Within r2SCAN+rVV10, AlBa2LiSi2 (P-4m2, no. 115) is found to have a ΔEf of -0.47 eV per atom.
Within r2SCAN, SnNi3Ge2 (Immm, no. 71) is found to have a ΔEf of -0.23 eV per atom.